DFT results

cyclo[CH2CH2CH2CHCH]* + * → cyclo[CH2CH2CHCHCH]* + H* on IrAl(110) (Al/Ir-terminated)
functional: rev-vdW-DF2
TS C···H distance (bond cleavage): 1.51 Å
imaginary frequency of the transition state (magnitude, rigid slab): 736 cm⁻¹
transition-state net Bader charge of the adsorbate: -0.19 e
ZPE difference between transition state and initial state: -0.13 eV

elementary step CH2CHCHCH* + * → CHCHCHCH* + H* on Mo(110)
functional: rev-vdW-DF2
TS C···H distance (bond cleavage): 1.54 Å
imaginary frequency of the transition state (magnitude, rigid slab): 1009 cm⁻¹
transition-state net Bader charge of the adsorbate: -1.51 e
ZPE difference between transition state and initial state: -0.13 eV

reaction Ru(Me-amd)* + O* → Ru(CH3NC(CH3)NCH2)* + OH* on Ru(0001), Me-amd: N,N'-dimethylacetamidinate
functional: rev-vdW-DF2
remark: the barrier may be too low, as DFT didn't follow the whole path
TS C···H distance (bond cleavage): 1.57 Å
H-O bond length in the transition state (forming bond): 1.10 Å
imaginary frequency of the transition state (magnitude, rigid slab): 672 cm⁻¹
transition-state net Bader charge of the adsorbate: -0.47 e
ZPE difference between transition state and initial state: -0.20 eV

elementary step CH3CHO* + * → CH3CO* + H* on CoSi2(111) with Si termination
functional: rev-vdW-DF2
TS C···H distance (bond cleavage): 1.54 Å
imaginary frequency of the transition state (magnitude, rigid slab): 821 cm⁻¹
transition-state net Bader charge of the adsorbate: -1.21 e
ZPE difference between transition state and initial state: -0.14 eV

reaction Cu(dmap)2* + O* → Cu(CH3N(CH3)CH2C(CH3)O)(dmap)* + OH* on Cu(111), dmap: 1-dimethylamino-2-propoxide
functional: rev-vdW-DF2
TS C···H distance (bond cleavage): 1.45 Å
H-O bond length in the transition state (forming bond): 1.15 Å
imaginary frequency of the transition state (magnitude, rigid slab): 1077 cm⁻¹
transition-state net Bader charge of the adsorbate: -0.97 e
ZPE difference between transition state and initial state: -0.19 eV

CHCHC* → CCHC* + H* on the Si/Ti-terminated C54-TiSi2(131) surface (lattice parameters a < b < c)
functional: rev-vdW-DF2
TS C···H distance (bond cleavage): 1.66 Å
imaginary frequency of the transition state (magnitude, rigid slab): 945 cm⁻¹
transition-state net Bader charge of the adsorbate: -2.92 e
ZPE difference between transition state and initial state: -0.15 eV

elementary step cyclo[C(CHCH)CCHCHCH]* + O* -> cyclo[C(CCH)CCHCHCH]* + OH* on the Ir(211) surface
functional: rev-vdW-DF2
TS C···H distance (bond cleavage): 1.49 Å
H-O bond length in the transition state (forming bond): 1.27 Å
imaginary frequency of the transition state (magnitude, rigid slab): 1696 cm⁻¹
transition-state net Bader charge of the adsorbate: -1.09 e
ZPE difference between transition state and initial state: -0.14 eV

the reaction CH3CHCH* → CH3CCH* + H* on Al-terminated Al3Ti(110)
functional: rev-vdW-DF2
TS C···H distance (bond cleavage): 1.43 Å
imaginary frequency of the transition state (magnitude, rigid slab): 625 cm⁻¹
transition-state net Bader charge of the adsorbate: -2.42 e
ZPE difference between transition state and initial state: -0.14 eV

splitting of chemisorbed CH3CHNCH3 into adsorbed CH3CNCH3 and a hydrogen adatom on Al-terminated θ-CuAl2(001)
functional: rev-vdW-DF2
TS C···H distance (bond cleavage): 1.58 Å
imaginary frequency of the transition state (magnitude, rigid slab): 511 cm⁻¹
transition-state net Bader charge of the adsorbate: -1.57 e
ZPE difference between transition state and initial state: -0.16 eV

H atom transfer from adsorbed (CH3)3CN to the Si-terminated (112) surface of tetragonal MoSi2, leaving CH3C(CH2)(CH3)N*
functional: rev-vdW-DF2
TS C···H distance (bond cleavage): 1.47 Å
imaginary frequency of the transition state (magnitude, rigid slab): 1356 cm⁻¹
transition-state net Bader charge of the adsorbate: -1.80 e
ZPE difference between transition state and initial state: -0.17 eV

the reaction (MeCp)* + O* → cyclo[C(CH2)CHCHCHCH]* + OH* on Rh(111)
functional: rev-vdW-DF2
remark: the barrier may be too low, as DFT didn't follow the whole path
TS C···H distance (bond cleavage): 1.48 Å
H-O bond length in the transition state (forming bond): 1.12 Å
imaginary frequency of the transition state (magnitude, rigid slab): 719 cm⁻¹
transition-state net Bader charge of the adsorbate: -0.71 e
ZPE difference between transition state and initial state: -0.14 eV

dissociation of CH3CH* into CH2CH* and H* on the Si-terminated TiSi(210) surface (lattice parameters b < c < a)
functional: rev-vdW-DF2
TS C···H distance (bond cleavage): 1.76 Å
imaginary frequency of the transition state (magnitude, rigid slab): 813 cm⁻¹
transition-state net Bader charge of the adsorbate: -1.44 e
ZPE difference between transition state and initial state: -0.15 eV

scission of Ti(CH3)* into Ti(CH2)* and H* on γ-TiAl(110) terminated by Al
functional: rev-vdW-DF2
remark: the barrier may be too low, as DFT didn't follow the whole path
TS C···H distance (bond cleavage): 1.56 Å
imaginary frequency of the transition state (magnitude, rigid slab): 1040 cm⁻¹
transition-state net Bader charge of the adsorbate: -0.43 e
ZPE difference between transition state and initial state: -0.14 eV

CHC* dissociation to C2* + H* on Si-terminated RhSi(011), a MnP-type structure indexed with b < a < c
functional: rev-vdW-DF2
TS C···H distance (bond cleavage): 1.57 Å
imaginary frequency of the transition state (magnitude, rigid slab): 1017 cm⁻¹
transition-state net Bader charge of the adsorbate: -1.68 e
ZPE difference between transition state and initial state: -0.16 eV

the reaction CH2NH* → CHNH* + H* on Al/Sc-terminated Al3Sc(111)
functional: rev-vdW-DF2
TS C···H distance (bond cleavage): 1.64 Å
imaginary frequency of the transition state (magnitude, rigid slab): 849 cm⁻¹
transition-state net Bader charge of the adsorbate: -1.79 e
ZPE difference between transition state and initial state: -0.13 eV

CHNC(CH3)NC* + O* → CNC(CH3)NC* + OH* on Co(0001)
functional: rev-vdW-DF2
TS C···H distance (bond cleavage): 1.70 Å
H-O bond length in the transition state (forming bond): 1.52 Å
imaginary frequency of the transition state (magnitude, rigid slab): 984 cm⁻¹
transition-state net Bader charge of the adsorbate: -1.59 e
ZPE difference between transition state and initial state: -0.16 eV